Experiment gives CoGe (Ni3Sn4 type, C2/m) a density of 8.24 g/cm³ (pycnometric). According to DFT (r2SCAN), orthorhombic cobalt monogermanide (CoGe) in Pnma, #62 has a density ρ of 8.37 g/cc and a cohesive energy of the solid of 4.41 eV atom⁻¹. According to DFT (r2SCAN), monoclinic Fe3Mn2Sb4 in C2/m, #12 has a density ρ of 7.36 g/cc, an energy above the convex hull of competing phases of 82 meV per atom, a cohesive energy of the solid of 3.43 eV atom⁻¹ and a Fermi-level density of states of 0.58 per eV per atom. As measured, Cu2SO4 (Fddd) has a density of 3.605 g/cm³. According to DFT (r2SCAN), orthorhombic cuprous sulfate (Cu2SO4) in Fddd, #70 has a density ρ of 4.21 g/cc, an energy above the convex hull of competing phases of 74 meV per atom and a cohesive energy of the solid of 4.13 eV atom⁻¹. According to DFT (r2SCAN), orthorhombic Mo2CrGaO8 in Immm, #71 has a density ρ of 5.87 g/cc, an energy above the convex hull of competing phases of 16 meV per atom and a cohesive energy of the solid of 5.53 eV atom⁻¹. According to r²SCAN+rVV10, hexagonal AlSc3N2 in P63/mmc, #194 has a density ρ of 3.64 g/cc, an energy above the convex hull of competing phases of 60 meV per atom, a cohesive energy of the solid of 5.95 eV atom⁻¹ and a Fermi-level density of states of 0.35 per eV per atom. At the r²SCAN+rVV10 level, monoclinic NaSn6Ge24MoTe32 in Cm, #8 shows a density ρ of 6.10 g/cc, an energy above the convex hull of competing phases of 55 meV per atom and a cohesive energy of the solid of 3.30 eV atom⁻¹. According to DFT (r2SCAN), monoclinic TiGa4InSc3ZnO15 in P21, #4 has a density ρ of 5.39 g/cc, an energy above the convex hull of competing phases of 40 meV per atom and a cohesive energy of the solid of 5.67 eV atom⁻¹. According to hybrid DFT (HSE06), monoclinic W9O25 in P2/m, #10 has a density ρ of 7.33 g/cc and an energy above the convex hull of competing phases of -4 meV per atom. According to DFT (r2SCAN), monoclinic Nb2Ti2NaN5 in C2/m, #12 has a density ρ of 6.12 g/cc, an energy above the convex hull of competing phases of 70 meV per atom, a cohesive energy of the solid of 6.09 eV atom⁻¹ and a Fermi-level density of states of 0.27 per eV per atom. Experimentally, Sn2Rh (CoGe2 type) has a density of 9.39 g/cm³ (low-temperature form). At the DFT (r2SCAN) level, tetragonal Sn2Rh in I4/mcm, #140 shows a density ρ of 9.56 g/cc, an energy above the convex hull of competing phases of 51 meV per atom, a cohesive energy of the solid of 4.34 eV atom⁻¹ and a Fermi-level density of states of 0.39 per eV per atom. At the r²SCAN+rVV10 level, rhombohedral ScMgSi2Te6 in R3, #146 shows a density ρ of 5.01 g/cc, an energy above the convex hull of competing phases of 54 meV per atom, a cohesive energy of the solid of 3.65 eV atom⁻¹ and a Fermi-level density of states of 0.74 per eV per atom. According to DFT (r2SCAN), rhombohedral yttrium sesquitelluride (Y2Te3) in R-3m, #166 has a density ρ of 5.18 g/cc, an energy above the convex hull of competing phases of 74 meV per atom and a cohesive energy of the solid of 4.63 eV atom⁻¹. At the DFT (r2SCAN) level, cubic Mg6YLi in P-43m, #215 shows a density ρ of 2.10 g/cc, an energy above the convex hull of competing phases of 69 meV per atom, a cohesive energy of the solid of 2.00 eV atom⁻¹ and a Fermi-level density of states of 0.50 per eV per atom. At the r²SCAN+U level, tetragonal Mn4Li3O8 in P43212, #96 shows a density ρ of 4.23 g/cc and an energy above the convex hull of competing phases of 64 meV per atom. At the hybrid DFT (HSE06) level, monoclinic Sc7ZrV7O32C in Cm, #8 shows a density ρ of 3.83 g/cc. Experiment gives NbCl4 (C2/m) a density of 3.23 g/cm³. At the r²SCAN+rVV10 level, tetragonal niobium(IV) chloride (NbCl4) in I4/mmm, #139 shows a density ρ of 2.88 g/cc, an energy above the convex hull of competing phases of 88 meV per atom and a cohesive energy of the solid of 3.93 eV atom⁻¹. At the r²SCANh level, monoclinic Al6Cd6Cu6GeS17 in Cm, #8 shows a density ρ of 4.09 g/cc. At the DFT (r2SCAN) level, orthorhombic BiY2LuO7 in Cmcm, #63 shows a density ρ of 7.45 g/cc and a cohesive energy of the solid of 6.10 eV atom⁻¹. According to r²SCAN+rVV10, tetragonal CuLi2SbS4 in I-42m, #121 has a density ρ of 3.35 g/cc, an energy above the convex hull of competing phases of 22 meV per atom and a cohesive energy of the solid of 3.54 eV atom⁻¹. At the DFT (r2SCAN) level, ThMnNi4 in Cmmm shows a density ρ of 9.97 g/cc, an energy above the convex hull of competing phases of -16 meV per atom, a cohesive energy of the solid of 4.98 eV atom⁻¹ and a Fermi-level density of states of 0.48 per eV per atom. At the DFT (r2SCAN) level, Mg2Rh2Al in I4/mmm shows a density ρ of 6.08 g/cc, an energy above the convex hull of competing phases of -1 meV per atom, a cohesive energy of the solid of 4.32 eV atom⁻¹ and a Fermi-level density of states of 0.18 per eV per atom. At the r²SCAN+rVV10 level, rhombohedral V2Al3AgO10 in R-3m, #166 shows a density ρ of 4.14 g/cc, an energy above the convex hull of competing phases of 102 meV per atom and a cohesive energy of the solid of 5.92 eV atom⁻¹. According to DFT (r2SCAN), Ir3Cu2Ga7 in R3m (no spin) has a density ρ of 10.83 g/cc, a cohesive energy of the solid of 4.43 eV atom⁻¹ and a Fermi-level density of states of 0.228 per eV per atom. At the r²SCAN+U level, Ba16Y7PdMo8O48 in I4/mmm shows a density ρ of 6.25 g/cc and an energy above the convex hull of competing phases of 26 meV per atom.